First-principles data

* LiInSe2 (space group #166), (11-20) slab, 11.7 Å slab: rev-vdW-DF2 electron affinity 4.38 eV
* Sc3GaN (space group #221), neutral missing N atom, 35-atom supercell, referenced to the pure elements: PET-OMAD-S (machine-learned potential) E_f 5.12 eV
* Sc4PSe2S (space group #10), neutral missing Se atom (site 2 of 2), 32-atom supercell, referenced to the pure elements: r2SCAN-L (remark: doubtful: it includes the strain energy of another functional's geometry) E_f 3.97 eV
* Ba2Ag3In4Ga (space group #115): N12 density of states within about 0.4 eV of the Fermi energy 0.570 states/eV per atom